Formula  Symmetry  Theory  Distance to the next valence band of its spin [eV]
Rb4NpO6  R-3c  r²SCAN  0.00
Fe2LiBr8  P-1  r2SCAN+U+rVV10  0.00
AuMnBr4  P-1  r2SCAN+U+rVV10  0.00
OsTlKCl6  C2  r2SCAN+rVV10  0.38
TaSe4Cl6  P-1  r2SCAN+rVV10  1.26
CrGeOS  P1  r²SCAN  0.73
monoclinic VLaO3  -  r2SCAN+U  0.00
RuBaO4F  P-1  r²SCAN  0.00